DD-PBE0 on HSE06 geometries run on wurtzite ZnO (P63mc), C on O's site, charge -1, spin 1/2, about C1 symmetry, nucleus: Zn with 1 C at 1.97 Å and 3 O at 2.00 to 2.04 Å, 1.97 Å from the atom with the most spin finished: C_Q(⁶⁷Zn) = -16.9 MHz, Voronoi spin population of the atom = 0.055 electrons
r2SCAN on HSE06 geometries run on IGZO (P2/m), In vacancy, Ga and Zn ordered in rows, charge -1, spin 1, on the In site with 6 O at a mean 2.19 Å, about C2h symmetry, nucleus: Zn with 5 O at 1.96 to 2.21 Å, 2.02 Å from the atom with the most spin, mean of 2 alike (remark: this charge is never the stable one) finished: C_Q(⁶⁷Zn) = -10.7 MHz, Voronoi spin population of the atom = 0.023 electrons
DD-PBE0 on HSE06 geometries run on diamond cubic silicon, Zn at a substitutional site neighboring a vacancy, charge -1, spin 1/2, about Cs symmetry, nucleus: Zn with 6 Si at 2.72 to 2.78 Å, part of the defect, 2.78 Å from the atom with the most spin finished: C_Q(⁶⁷Zn) = -4.20 MHz, Voronoi spin population of the atom = 0.015 electrons